First-principles data

| compound | space group | theory | lowest zone-center optical phonon frequency (negative if imaginary) [cm^-1] |
|---|---|---|---|
| Ni2Cu3Al5 | Cm | PET-OMat-S (machine-learned potential) | 106.2 |
| Li2GaAlO4 | C2/m | MACE-MPA-0 (machine-learned potential) | 219.9 |
| PbZnSe2 | R3m | PET-MAD-S 1.6+D3(BJ) (machine-learned potential) | 25.10 |
| MnCoPdNi | Pmm2 | DFT-PBEsol | 133.7 |